Computed values

the gas-phase reaction Mo(OtBu)6 → Mo(OH)(OtBu)5 + Me2C=CH2 was studied in transition-state theory on r²SCAN-D4//PBE0-D3(BJ) (remark: not checked against measurements), where its log10(k∞/s⁻¹) at 200 °C equals -6.1, its log10(k∞/s⁻¹) at 300 °C equals -2.7 and its log10(k∞/s⁻¹) at 400 °C equals -0.3.